First-principles data

compound & symmetry & case & functional & result & expt. \\
\hline
InZnSb & R3m & - & GGA-PBEsol & D$_{calc}$ 6.782 g/cm^3; average nearest-neighbor distance ⟨d$_{NN}$⟩ 2.883 Å; a 4.711 Å; lattice parameter c 11.54 Å; mean distance between the Zn site and its first-shell neighbors 3.113 Å & - \\
HfMnRhGe & F-43m & - & r²SCAN & D$_{calc}$ 11.78 g/cm^3; average nearest-neighbor distance ⟨d$_{NN}$⟩ 2.655 Å; a 6.132 Å; average distance from the Hf site to its 8 nearest neighbors 2.655 Å & - \\
yttrium copper germanide YCuGe & P$\bar{6}$m2 & - & GGA-PBEsol & D$_{calc}$ 6.718 g/cm^3; average nearest-neighbor distance ⟨d$_{NN}$⟩ 2.608 Å; a 4.145 Å; lattice parameter c 3.739 Å; average distance from the Y site to its 12 nearest neighbors 3.037 Å & - \\
cubic Sr$_2$NiWO$_6$ & - & - & r²SCAN & D$_{calc}$ 6.936 g/cm^3; average nearest-neighbor distance ⟨d$_{NN}$⟩ 2.105 Å; a 7.894 Å; average distance from the Ni site to its 6 nearest neighbors 2.028 Å & Sr2NiWO6 (tetragonal double perovskite, I4/m): density 6.97 g/cm³ (powder, nanostructure, 292 K, X-ray density, nanocrystalline, 49 nm crystallites, XRD Rietveld refinement) \\
hafnium zirconium platinum selenide HfZr$_2$PtSe$_8$ & Pm & - & r2SCAN+D3(BJ) & D$_{calc}$ 6.782 g/cm^3; average nearest-neighbor distance ⟨d$_{NN}$⟩ 2.603 Å & - \\
calcium tin titanium oxide CaSnTi$_2$O$_6$ & P4mm & - & r²SCAN & D$_{calc}$ 4.574 g/cm^3; a 3.779 Å; average distance from the Sn site to its 8 nearest neighbors 2.581 Å & - \\
PtAgCu$_2$ intermetallic & P2/m & - & GGA-PBEsol & D$_{calc}$ 12.93 g/cm^3; average nearest-neighbor distance ⟨d$_{NN}$⟩ 2.640 Å; a 4.500 Å; unit-cell edge length b 2.762 Å; lattice parameter c 4.732 Å; β (conventional cell) 110.1 ° & - \\
gallium bismuth carbide GaBiC & R$\bar{3}$m & - & r2SCAN+rVV10 & D$_{calc}$ 8.979 g/cm^3; average nearest-neighbor distance ⟨d$_{NN}$⟩ 2.404 Å; a 3.437 Å; lattice parameter c 31.53 Å; average distance from the C site to its 4 nearest neighbors 2.091 Å & - \\
TiMoCo$_6$ intermetallic & P4/mmm & P4/mmm chemical order, 67% hetero-pairs & r²SCAN & D$_{calc}$ 9.265 g/cm^3; average nearest-neighbor distance ⟨d$_{NN}$⟩ 2.495 Å & - \\
Si$_3$Se$_4$ & C2/m & - & r²SCAN & D$_{calc}$ 4.494 g/cm^3; average nearest-neighbor distance ⟨d$_{NN}$⟩ 2.547 Å; a 14.26 Å; unit-cell edge length b 3.623 Å; lattice parameter c 6.390 Å; β (conventional cell) 116.4 ° & - \\
Cd$_3$SbCl$_3$ & Pm & - & r²SCAN & D$_{calc}$ 3.973 g/cm^3; average nearest-neighbor distance ⟨d$_{NN}$⟩ 2.586 Å; a 7.096 Å; unit-cell edge length b 4.699 Å; lattice parameter c 7.220 Å; β (conventional cell) 101.0 ° & - \\
In2Ga3Al3As8 & P3m1 & P3m1 order with 0% unlike pairs & HSE & D$_{calc}$ 4.803 g/cm^3; average nearest-neighbor distance ⟨d$_{NN}$⟩ 2.480 Å; a 4.076 Å; lattice parameter c 26.89 Å & - \\
fcc Ti & - & - & r²SCAN & D$_{calc}$ 4.574 g/cm^3; average nearest-neighbor distance ⟨d$_{NN}$⟩ 2.907 Å; a 4.112 Å; average distance from the Ti site to its 12 nearest neighbors 2.907 Å & Ti (P63/mmc): density 4.5 g/cm³ (298 K); Ti (fcc, Fm-3m): a = 4.02 Å (film, nanostructure, nanocrystalline, initial growth stage, ion-beam sputtered) \\
Ca$_3$SeO$_6$ & R$\bar{3}$ & - & HSE & D$_{calc}$ 4.017 g/cm^3; average nearest-neighbor distance ⟨d$_{NN}$⟩ 1.953 Å; a 5.644 Å; lattice parameter c 13.27 Å; mean distance between the Ca site and its first-shell neighbors 2.555 Å & - \\
platinum copper antimonide Pt$_6$CuSb & P4/mmm & P4/mmm chemical order, 33% hetero-pairs & r²SCAN & D$_{calc}$ 18.16 g/cm^3; average nearest-neighbor distance ⟨d$_{NN}$⟩ 2.746 Å & - \\
SbAlPAs & Cm & - & r²SCAN & D$_{calc}$ 4.347 g/cm^3; average nearest-neighbor distance ⟨d$_{NN}$⟩ 2.465 Å; a 15.08 Å; unit-cell edge length b 3.963 Å; lattice parameter c 6.648 Å; β (conventional cell) 101.6 ° & - \\
AgCo3CuAl3 & P4mm & - & r²SCAN & D$_{calc}$ 6.814 g/cm^3; average nearest-neighbor distance ⟨d$_{NN}$⟩ 2.518 Å; a 3.039 Å; lattice parameter c 11.33 Å; average distance from the Ag site to its 14 nearest neighbors 2.894 Å & - \\
Co & R$\bar{3}$m & - & r²SCAN & D$_{calc}$ 9.188 g/cm^3; average nearest-neighbor distance ⟨d$_{NN}$⟩ 2.469 Å; a 2.469 Å; lattice parameter c 18.15 Å; average distance from the Co site to its 12 nearest neighbors 2.470 Å & Co (hexagonal, P63/mmc): density 8.9 g/cm³ (298 K) \\
BaSbTe$_2$F & P4/mmm & - & r²SCAN & D$_{calc}$ 5.606 g/cm^3; average nearest-neighbor distance ⟨d$_{NN}$⟩ 2.826 Å; a 5.947 Å; lattice parameter c 4.466 Å; average distance from the Sb site to its 2 nearest neighbors 2.233 Å & - \\
Ti2Ni7 & C2/m & - & r²SCAN & D$_{calc}$ 8.039 g/cm^3; average nearest-neighbor distance ⟨d$_{NN}$⟩ 2.364 Å; a 4.484 Å; unit-cell edge length b 7.995 Å; lattice parameter c 6.097 Å; β (conventional cell) 106.8 ° & - \\
Fe$_2$NiPd intermetallic & P4/mmm & - & GGA-PBEsol & D$_{calc}$ 9.566 g/cm^3; average nearest-neighbor distance ⟨d$_{NN}$⟩ 2.556 Å; a 3.615 Å; lattice parameter c 3.677 Å; average distance from the Pd site to its 12 nearest neighbors 2.571 Å & - \\
Ag3InSb2 & Cmcm & - & r²SCAN & D$_{calc}$ 8.027 g/cm^3; average nearest-neighbor distance ⟨d$_{NN}$⟩ 2.841 Å; a 12.95 Å; unit-cell edge length b 7.780 Å; lattice parameter c 5.602 Å; average distance from the Ag site to its 8 nearest neighbors 2.879 Å & - \\
CuAg intermetallic & Pmma & - & r²SCAN & D$_{calc}$ 9.840 g/cm^3; average nearest-neighbor distance ⟨d$_{NN}$⟩ 2.652 Å; a 4.450 Å; unit-cell edge length b 2.812 Å; lattice parameter c 4.624 Å; average distance from the Cu site to its 12 nearest neighbors 2.731 Å & CuAg (amorphous): density 9.75 g/cm³ (metallic glass) \\
Mo$_5$Fe intermetallic & C2/m & - & r²SCAN & D$_{calc}$ 9.772 g/cm^3; average nearest-neighbor distance ⟨d$_{NN}$⟩ 2.684 Å; a 9.797 Å; unit-cell edge length b 3.139 Å; lattice parameter c 6.233 Å; β (conventional cell) 108.3 ° & - \\
FePd$_3$Ni$_4$ intermetallic & I4/mmm & - & GGA-PBEsol & D$_{calc}$ 10.38 g/cm^3; average nearest-neighbor distance ⟨d$_{NN}$⟩ 2.545 Å; a 3.697 Å; lattice parameter c 14.28 Å; average distance from the Fe site to its 12 nearest neighbors 2.557 Å & - \\
CaLaLiIn intermetallic & P4/nmm & - & r²SCAN & D$_{calc}$ 4.202 g/cm^3; average nearest-neighbor distance ⟨d$_{NN}$⟩ 3.351 Å & - \\
ordered Cs$_{0.5}$Rb$_{0.5}$BaP & P$\bar{4}$m2 & - & HSE & D$_{calc}$ 3.796 g/cm^3; average nearest-neighbor distance ⟨d$_{NN}$⟩ 3.394 Å; a 5.558 Å; lattice parameter c 7.858 Å; average distance from the Cs site to its 4 nearest neighbors 3.432 Å & - \\
Fe$_6$PtPd intermetallic & Fm$\bar{3}$m & uniaxially strained by +1.5% along [001] & GGA-PBEsol & D$_{calc}$ 10.67 g/cm^3; average nearest-neighbor distance ⟨d$_{NN}$⟩ 2.578 Å; min. Pd–1NN distance 2.578 Å; longest Pd–X distance (X = first-shell neighbor) 2.606 Å; avg. transverse strain ε$_T$ -0.658 % & - \\
potassium nickel chloride K$_2$NiCl$_4$ & I4/mmm & - & r²SCAN & D$_{calc}$ 2.575 g/cm^3; average nearest-neighbor distance ⟨d$_{NN}$⟩ 2.614 Å; a 4.834 Å; lattice parameter c 15.38 Å; mean distance between the Cl site and its first-shell neighbors 2.414 Å & - \\
ordered GaOCl$_{0.5}$Br$_{0.5}$ & Pmm2 & - & HSE06+D3 & D$_{calc}$ 4.609 g/cm^3; average nearest-neighbor distance ⟨d$_{NN}$⟩ 2.092 Å; a 3.318 Å; unit-cell edge length b 3.714 Å; lattice parameter c 8.384 Å; mean distance between the Ga site and its first-shell neighbors 2.080 Å & - \\
hafnium platinum selenide HfPtSe$_4$ & P1 & Cm chemical order, 67% hetero-pairs & rev-vdW-DF2 & D$_{calc}$ 8.171 g/cm^3; average nearest-neighbor distance ⟨d$_{NN}$⟩ 2.561 Å & - \\
In$_5$Al$_2$P$_5$As$_2$ & Imm2 & - & r²SCAN & D$_{calc}$ 4.461 g/cm^3; average nearest-neighbor distance ⟨d$_{NN}$⟩ 2.502 Å; a 4.118 Å; unit-cell edge length b 4.127 Å; lattice parameter c 40.86 Å; average distance from the Al site to its 4 nearest neighbors 2.425 Å & - \\